First-principles data

| Crystal | Space group | System | Method | Remark | Result |
|---|---|---|---|---|---|
| GaB2P3 | P3m1 | - | PBEsol | without LO-TO splitting | top zone-centre optical mode 752 cm⁻¹ |
| SnSeTe | P-3m1 | cell parameters taken from PtSeTe | rVV10 | - | min. optical phonon freq. at Γ (imag. as negative) 66.19 cm⁻¹ |
| Cd2Si3GeO10 | P-1 | - | MACE-MPA-0 (machine-learned potential) | without LO-TO splitting | top zone-centre optical mode 949 cm⁻¹ |
| RbGeH3 | R3m | cell parameters taken from CsGeH3 | r2SCAN | - | calculated minimum direct energy gap 2.428 eV |